compound; case; functional; remark; E_TS − E(separated reactants) [eV]; energy barrier with respect to the adsorbed state [eV]
a-SiO2 (4.1 OH/nm²); "reaction [C2H2N3]* + Mo(CO)6 → [C2H2N3]Mo(CO)5* + CO at a full inhibitor layer of 1,2,4-triazole (bound by triazole + OH* → C2H2N3* + H2O; 3.4 per nm²), in-plane cell area 1.45 nm²"; ωB97M-V//r2SCAN+rVV10; "not checked against measurements; an unconfirmed saddle; one patch of a glass that a learned potential made; the slab has a lower form"; 0.74; 1.38